NbCo2B4 (niobium cobalt boride) (space group Immm, No. 71)
functional: r2SCAN
volume: 8 Å³ per atom

intermetallic Li7Cu (space group Fmmm, No. 69), in the Au7Cu lattice
functional: HSE12
calculated band gap: 0.0 eV

C12H4F4At2O2 (space group P-1, No. 2)
functional: r²SCAN+D3(BJ)
volume: 14 Å³ per atom

ordered Zr0.5Ti1.5B (space group P-1, No. 2)
functional: HSE06
density of states within about 0.4 eV of the Fermi level: 0.441 states/eV per atom